Q: What does r2SCAN+rVV10 give for HfCl4 adsorbed on a full inhibitor layer of FC6H4NH2 (bound by FC6H4NH2 + OH* → C6H5NF* + H2O; 3.3 per nm²) on amorphous HfO2 with 6.7 OH per nm² (1.19 nm² cell) (remark: not checked against measurements; it binds more strongly between the inhibitors; one patch of a glass that a learned potential made)?
A: The adsorption energy for molecular (undissociated) adsorption, negative if favourable is -0.76 eV.

Task: estimate the r2SCAN+rVV10 result for Mo(CO)6 adsorbed on a full inhibitor layer of pyrrole (bound by pyrrole → C4H4N* + ½ H2; 3.9 per nm²) on clean TiN(100) surface (1.78 nm² cell) (remark: not checked against measurements; the inhibitors move aside, over an unknown barrier).
Answer: adsorption energy for molecular (undissociated) adsorption, negative if favourable -0.67 eV